Within r²SCAN+rVV10, F-adsorbed Cu(111) (θ = 13.7 F/nm², initially adsorbate-free surface) (surface unit cell of 0.66 nm²) (remark: a rebuilt layer, which a real surface needn't reach; from a provisional projection) is found to have an average ICOHP of the F-Cu bonds for added F coordinated to 3 Cu of -1.25 eV and an ICOBI_avg (F–Cu) for added F with 3 F–Cu bonds of 0.14.